We ran DFT-LDA on Ti4Ni3 (space group P6/mmm) and found that its calculated VBM–CBM gap is 0.00 eV. We ran LDA (VWN) on AlFe₂Re (space group F4̄3m) and found that its net magnetization is 0.73 μB per atom.